First-principles data

Within PBEsol, EuZrO2S (P4/mmm) is found to have a maximum site-projected spin moment of 6.618 μ_B.